* amorphous Si91Ti9 oxide: r2SCAN (remark: a learned potential made the glass) ε(0) 4.325